DFT results

| formula | space group | functional | E_inv (r2SCAN, negative for inverted bands) [eV] |
|---|---|---|---|
| chalcopyrite CdGeAs2 | I-42d | r2SCAN with spin-orbit coupling | 0.13 |
| AlCa2LiC2 | Ibam, No. 72 | r2SCAN with spin-orbit coupling | 0.92 |